crystal, symmetry, case, functional, result
La3Sn4Ge2, "C2/m, monoclinic", -, MACE-MPA-0 (machine-learned potential), volume 28.1 Å³/atom
ScCa2TaO6, "Fm-3m, cubic", keeping the ScPb2TaO6 lattice, LDA, theoretical band gap 3.00 eV